Within r2SCAN meta-GGA, GdGaF6 (space group R-3) (remark: the magnetic order is undecided) is found to have a largest atomic moment of 6.85 μB, a magnetisation of 0.67 T and a lead of parallel spins over the best other order of 0.0 meV per magnetic atom.
Within r2SCAN+rVV10, orthorhombic GdO(OH) (space group #29) is found to have a largest atomic moment of 6.85 μB, a magnetisation of 0.00 T and a lead of parallel spins over the best other order of -3 meV per magnetic atom.
Within DFT (PBE), CaCrF5 (space group C2/c) is found to have a largest atomic moment of 2.33 μB, a magnetisation of 0.00 T and a lead of parallel spins over the best other order of -2 meV per magnetic atom.
Within r2SCAN+rVV10, tetragonal Ti3Bi (space group #123) is found to have a largest atomic moment of 1.07 μB, a magnetisation of 0.00 T, a size of the spin polarisation at Fermi level of 0.0 % and a lead of parallel spins over the best other order of -61 meV per magnetic atom.
tetragonal Rb2WCl6 (space group #139) was studied in r2SCAN+U+rVV10, where its largest atomic moment equals 1.26 μB, its magnetisation equals 0.00 T and its lead of parallel spins over the best other order equals -2 meV per magnetic atom.
Within r2SCAN meta-GGA, orthorhombic CdFe2S4 (space group #50) is found to have a largest atomic moment of 3.28 μB, a magnetisation of 0.00 T and a lead of parallel spins over the best other order of -583 meV per magnetic atom.
Cs3Ni2AsO2(AsO4)2 (space group P1) was studied in r2SCAN+U, where its largest atomic moment equals 1.72 μB, its magnetisation equals 0.00 T and its lead of parallel spins over the best other order equals -3 meV per magnetic atom.
Within r2SCAN+rVV10, rhombohedral Mn6P2Se3 (space group #160) is found to have a largest atomic moment of 4.34 μB, a magnetisation of 0.00 T and a lead of parallel spins over the best other order of -231 meV per magnetic atom.